First-principles data

Pd3Cu2Zn [P-3m1, #164] / DFT (r2SCAN) / absorption cross section per unit volume of a small sphere in water from 400 to 700 nm 20 μm²/μm³ / absorption cross section per unit volume of a small sphere in water from 700 to 1350 nm 4.8 μm²/μm³
Zr2Ru3Bi2 [R3m, #160] / DFT (r2SCAN) / mean Bader charge on zirconium atoms 1.54 e / mean Bader charge on ruthenium atoms -0.97 e / mean Bader charge on bismuth atoms -0.09 e